DFT results

## Ba5Bi2O2 in No. 123
r2SCAN results
density: 6.08 g/cm^3
E_compound − E_competing phases: 38 meV atom⁻¹
E_coh per atom: 4.17 eV/atom

## Nd3Fe5O12 in No. 230
r²SCAN+U results
remark: 4f moments left out
net spin moment: 0.25 μ_B/atom

## Pb2B2O5 in P1
r2SCAN results
net spin moment: 0.00 μ_B/atom

## NaCrO(AsO4) in No. 15
r2SCAN results
shear modulus: 57 GPa
Young's modulus (Y): 145 GPa

## Mn4Ir7Ge6 in Im-3m
r²SCAN, from the Fermi surface results
mean plasma frequency: 2.60 eV

## Ta3Mo4 in No. 139
r2SCAN results
remark: 61% if the elements aren't told apart
dominant facet family's share of the equilibrium crystal shape (ECS) area: 39.8 %

## HoGa3 in No. 194
r2SCAN results
bulk modulus K: 79 GPa

## Ba2Mg5Pb3 in No. 72
r2SCAN results
lowest antisite pair formation energy: 0.51 eV